DFT results

r2SCAN+rVV10 gives the Ir monomer on monolayer MoSe2 a distance to the nearest Se atom (at the easiest hop's saddle) of 2.35 Å, a height above the clean surface's outermost atom (at the easiest hop's saddle) of 1.66 Å, a Bader charge (at the easiest hop's saddle) of -0.03 e and a magnitude of its Hirshfeld spin moment (at the easiest hop's saddle) of 0.74 μB. r2SCAN+rVV10 predicts that the Os monomer on monolayer WSe2 (remark: the adatom is metastable, as it's lower once it enters or rearranges the surface) has a distance to the nearest Se atom (at its lowest site) of 2.34 Å, a height above the clean surface's outermost atom (at its lowest site) of 1.11 Å, a Bader charge (at its lowest site) of 0.07 e and a magnitude of its Hirshfeld spin moment (at its lowest site) of 1.31 μB.